- ZnSnAs2 in Pmm2: HSE06 (remark: doubtful: it includes the strain energy of another functional's geometry) configurational energy (I-42d ordering taken as zero) 0.483 meV atom⁻¹